First-principles data

compound; symmetry; system; functional; result
TiF; R-3m, no. 166; biaxial ε∥ = -1%, (0001) plane; vdW-DF2; "density of states within about 0.2 eV of the Fermi level 0.342 states/eV per atom; mean Fermi velocity 1.684 10⁵ m/s"
scheelite HfGeO4; -; +1.2% axial strain in the [100] direction; TASK; calculated smallest direct gap 5.839 eV
MgZnO2; P4/mmm; -1% uniaxial strain along [110]; DFT (LDA); "energy relative to the unstrained cell 0.715 meV/atom; uniaxial stress, positive in tension -2.360 GPa"
Mg2STe; P3m1; +2.25% biaxial strain in the (0001) plane, other dimensions held; CAM-B3LYP; calculated band gap 5.03 eV
SrMn2C2; I4/mmm, no. 139; -; hybrid DFT (HSE06); volume 13.6 Å³/atom
Sc6SnSi2Te3; C2/m, no. 12; -; hybrid DFT (HSE06); energy of formation -1.06 eV/atom
orthorhombic CsPbBr3; Pnma, no. 62; -0.8% axial strain in the [001] direction; hybrid DFT (HSE06); calculated smallest direct gap 3.860 eV
Ti3Pt2Ga; P4/mmm; -; DFT (r2SCAN); "density of states within about 0.2 eV of the Fermi level 0.958 states/eV per atom; Drude plasma energy (mean over directions) 4.689 eV; Drude plasma energy (in the basal plane) 4.556 eV; Drude plasma energy (along c) 4.944 eV; resistivity times mean free path, ρλ (mean over directions) 8.785 10⁻¹⁶ Ω m²; resistivity times mean free path, ρλ (in the basal plane) 8.315 10⁻¹⁶ Ω m²"